[rev-vdW-DF2] pristine Rh(111), ordered monolayer of the thiol C11H22S (R-SH → RS* + ½ H2, R = undec-10-enyl), 4.02 × 10¹⁴ molecules/cm², 1 per cell (remark: this kind of calculation missed its lab check; such changes were mostly too negative): work function shift relative to the uncoated surface = -1.33 eV
[r2SCAN+rVV10 on rev-vdW-DF2 geometries] pristine Ni(111), ordered monolayer of the carboxylic acid C13H23F3O2 (R-COOH → RCOO* + ½ H2, R = 12,12,12-trifluorododecyl), 3.21 × 10¹⁴ molecules/cm², 1 per cell (remark: this kind of calculation missed its lab check; such changes were mostly too negative): work function shift relative to the uncoated surface = -0.42 eV
[BEEF-vdW on rev-vdW-DF2 geometries] hydroxylated m-HfO2(-111) surface, 2.3 terminal OH groups and 2.3 bridging OH groups per nm², ordered monolayer of the aminosilane C14H16F17NSi (O-H* + R-SiMe2(NMe2) → O-SiMe2R* + HNMe2, R = 1H,1H,2H,2H-perfluorodecyl), 2.29 × 10¹⁴ molecules/cm², 1 per cell (remark: this kind of calculation missed its lab check; such changes were mostly too negative): change in work function after coating, taken as the vacuum-level step with band bending neglected = 0.86 eV
[BEEF-vdW on rev-vdW-DF2 geometries] hydroxylated monoclinic ZrO2(-111) with 4.5 bridging OH per nm², ordered monolayer of the silanetriol C4H12O3Si (O-H* + R-Si(OH)3 → O-Si(OH)2R* + H2O, R = butyl), 2.25 × 10¹⁴ molecules/cm², 1 per cell (remark: this kind of calculation missed its lab check; such changes were mostly too negative; the silanes aren't cross-linked; protons moved, so the layer isn't quite the equation's product; includes a rearrangement of the surface): change in work function after coating, taken as the vacuum-level step with band bending neglected = -0.66 eV
[BEEF-vdW on rev-vdW-DF2 geometries] bare AlN(10-10), ordered monolayer of the carboxylic acid C7HF5O2 (R-COOH → RCOO* + H*, R = pentafluorophenyl, H* on a surface anion), 2.59 molecules per nm², 2 per cell (remark: this kind of calculation missed its lab check; such changes were mostly too negative): change in work function after coating, taken as the vacuum-level step with band bending neglected = -0.65 eV
[r2SCAN+rVV10 on rev-vdW-DF2 geometries] uncoated RuAl(110) substrate, ordered monolayer of the sulfonic acid C8H18O3S (R-SO3H → RSO3* + ½ H2, R = octyl), 3.19 × 10¹⁴ molecules/cm², 2 per cell (remark: this kind of calculation missed its lab check; r2SCAN+rVV10's magnetism here may be an artefact; such changes were mostly too negative): work function shift relative to the uncoated surface = -2.17 eV
[optB88-vdW on rev-vdW-DF2 geometries] pristine Ta(110), ordered monolayer of the carboxylic acid C13H26O2 (R-COOH → RCOO* + ½ H2, R = dodecyl), 5.21 × 10¹⁴ molecules/cm², 2 per cell (remark: this kind of calculation missed its lab check; such changes were mostly too negative; noisy by about 0.05 eV; a carboxylate has bent over, and binds through its carbon too): work function shift relative to the uncoated surface = -1.23 eV
[optB88-vdW on rev-vdW-DF2 geometries] uncoated MgO(100) substrate, ordered monolayer of the sulfonic acid C8H18O3S (R-SO3H → RSO3* + H*, R = octyl, H* on a surface anion), 3.79 × 10¹⁴ molecules/cm², 1 per cell (remark: this kind of calculation missed its lab check; such changes were mostly too negative): change in work function after coating, taken as the vacuum-level step with band bending neglected = 0.82 eV
[r2SCAN+rVV10 on rev-vdW-DF2 geometries] 4H-SiC(0001), with one OH on each top Si atom, ordered monolayer of the aminosilane C14H16F17NSi (O-H* + R-SiMe2(NMe2) → O-SiMe2R* + HNMe2, R = 1H,1H,2H,2H-perfluorodecyl), 2.44 molecules per nm², 1 per cell (remark: this kind of calculation missed its lab check; on the hexagonally stacked one of this polytype's two terraces; such changes were mostly too negative; the uncoated slab has two close forms, which differ in work function): change in work function after coating, taken as the vacuum-level step with band bending neglected = 0.50 eV
[BEEF-vdW on rev-vdW-DF2 geometries] bare Cu(100), ordered monolayer of the phosphonic acid C12H24F3O3P (R-PO(OH)2 → RPO3H* + ½ H2, R = 12,12,12-trifluorododecyl), 3.94 molecules per nm², 1 per cell (remark: this kind of calculation missed its lab check; such changes were mostly too negative): work function shift relative to the uncoated surface = 0.16 eV
[optB88-vdW on rev-vdW-DF2 geometries] uncoated TiN(100) substrate, ordered monolayer of the alkyne C20H38 (R-C≡CH → RCC* + ½ H2, R = octadecyl), 4.48 × 10¹⁴ molecules/cm², 2 per cell (remark: this kind of calculation missed its lab check; such changes were mostly too negative; noisy by about 0.05 eV): work function shift relative to the uncoated surface = 0.69 eV
[BEEF-vdW on rev-vdW-DF2 geometries] pristine α-Al2O3(1-102), ordered monolayer of the thiol C10H5F17S (R-SH → RS* + H*, R = 1H,1H,2H,2H-perfluorodecyl, H* on a surface anion), 3.08 × 10¹⁴ molecules/cm², 3 per cell (remark: this kind of calculation missed its lab check; such changes were mostly too negative): change in work function after coating, taken as the vacuum-level step with band bending neglected = 1.24 eV
[BEEF-vdW on rev-vdW-DF2 geometries] bare Mo(110), ordered monolayer of the thiol C6HF5S (R-SH → RS* + ½ H2, R = pentafluorophenyl), 2.86 molecules per nm², 1 per cell (remark: this kind of calculation missed its lab check; such changes were mostly too negative; a packing with broken molecules is lower, so the layer may not last): work function shift relative to the uncoated surface = 0.26 eV
[BEEF-vdW on rev-vdW-DF2 geometries] pristine Ag(111), ordered monolayer of the sulfonic acid C18H38O3S (R-SO3H → RSO3* + ½ H2, R = octadecyl), 3.47 × 10¹⁴ molecules/cm², 1 per cell (remark: this kind of calculation missed its lab check; such changes were mostly too negative): work function shift relative to the uncoated surface = 0.91 eV
[optB88-vdW on rev-vdW-DF2 geometries] bare tetragonal W2N(001), of the β-Mo2N type, ordered monolayer of the carboxylic acid C9H18O2 (R-COOH → RCOO* + ½ H2, R = octyl), 5.46 × 10¹⁴ molecules/cm², 1 per cell (remark: this kind of calculation missed its lab check; such changes were mostly too negative; noisy by about 0.05 eV): work function shift relative to the uncoated surface = -1.52 eV
[BEEF-vdW on rev-vdW-DF2 geometries] pristine Ir(111), ordered monolayer of the amine C12H27N (R-NH2 → RNH2*, R = dodecyl), 5.24 × 10¹⁴ molecules/cm², 1 per cell (remark: this kind of calculation missed its lab check; such changes were mostly too negative): work function shift relative to the uncoated surface = -3.64 eV
[optB88-vdW on rev-vdW-DF2 geometries] bare rutile SnO2(110), ordered monolayer of the phosphonic acid C4H11O3P (R-PO(OH)2 → RPO3H* + H*, R = butyl, H* on a surface anion), 3.11 molecules per nm², 2 per cell (remark: this kind of calculation missed its lab check; sensitive to the slab's thickness; such changes were mostly too negative; a proton has passed between the heads, so the equation gives their average form): change in work function after coating, taken as the vacuum-level step with band bending neglected = -1.58 eV
[r2SCAN+rVV10 on rev-vdW-DF2 geometries] pristine Al(111), ordered monolayer of the carboxylic acid C8H8O2 (R-COOH → RCOO* + ½ H2, R = benzyl), 4.84 × 10¹⁴ molecules/cm², 2 per cell (remark: this kind of calculation missed its lab check; such changes were mostly too negative; a thicker slab binds a little more weakly): work function shift relative to the uncoated surface = -1.60 eV
[rev-vdW-DF2] uncoated GaN(10-10) substrate, ordered monolayer of the thiol C12H23F3S (R-SH → RS* + H*, R = 12,12,12-trifluorododecyl, H* on a surface anion), 4.06 × 10¹⁴ molecules/cm², 2 per cell (remark: this kind of calculation missed its lab check; such changes were mostly too negative): change in work function after coating, taken as the vacuum-level step with band bending neglected = 0.73 eV
[BEEF-vdW on rev-vdW-DF2 geometries] uncoated ZrN(100) substrate, ordered monolayer of the amine C8H19N (R-NH2 → RNH2*, R = octyl), 3.18 × 10¹⁴ molecules/cm², 1 per cell (remark: this kind of calculation missed its lab check; such changes were mostly too negative; its size may be too small, as electrons can leak through the layer): work function shift relative to the uncoated surface = -0.75 eV
[r2SCAN+rVV10 on rev-vdW-DF2 geometries] bare Co(0001), ordered monolayer of the alcohol C12H26O (R-OH → RO* + ½ H2, R = dodecyl), 4.76 molecules per nm², 1 per cell (remark: this kind of calculation missed its lab check; such changes were mostly too negative): work function shift relative to the uncoated surface = -2.11 eV
[BEEF-vdW on rev-vdW-DF2 geometries] pristine Pt(111), ordered monolayer of the thiol C12H23F3S (R-SH → RS* + ½ H2, R = 12,12,12-trifluorododecyl), 5 × 10¹⁴ molecules/cm², 1 per cell (remark: this kind of calculation missed its lab check; such changes were mostly too negative): work function shift relative to the uncoated surface = -0.39 eV
[r2SCAN+rVV10 on rev-vdW-DF2 geometries] pristine Re(0001), ordered monolayer of the phosphonic acid C10H6F17O3P (R-PO(OH)2 → RPO3H* + ½ H2, R = 1H,1H,2H,2H-perfluorodecyl), 3.05 × 10¹⁴ molecules/cm², 1 per cell (remark: this kind of calculation missed its lab check; such changes were mostly too negative): work function shift relative to the uncoated surface = -0.56 eV
[BEEF-vdW on rev-vdW-DF2 geometries] bare rutile GeO2(110), ordered monolayer of the carboxylic acid C11H5F17O2 (R-COOH → RCOO* + H*, R = 1H,1H,2H,2H-perfluorodecyl, H* on a surface anion), 2.8 molecules per nm², 1 per cell (remark: this kind of calculation missed its lab check; sensitive to the slab's thickness; such changes were mostly too negative): change in work function after coating, taken as the vacuum-level step with band bending neglected = -1.13 eV